{"formula": "Mn2RhPt", "sg": "P4/mmm", "xc": "r2SCAN", "free-carrier plasma frequency [eV]": 4.08, "rms electron group velocity at EF [×10⁵ m/s]": 3.07, "electrical resistivity times electron MFP [×10⁻¹⁶ Ω m²]": 10.6, "minimum unscreened plasma frequency [eV]": 3.39, "largest principal value of ωp [eV]": 4.38, "electrical resistivity times electron mean free path (ρ·λ) for transport along the best axis [×10⁻¹⁶ Ω m²]": 9.15}
{"formula": "Pd3CuZn2", "sg": "Cmmm", "xc": "r2SCAN", "free-carrier plasma frequency [eV]": 5.50, "rms electron group velocity at EF [×10⁵ m/s]": 7.43, "electrical resistivity times electron MFP [×10⁻¹⁶ Ω m²]": 13.7, "minimum unscreened plasma frequency [eV]": 5.32, "largest principal value of ωp [eV]": 5.60, "electrical resistivity times electron mean free path (ρ·λ) for transport along the best axis [×10⁻¹⁶ Ω m²]": 12.2}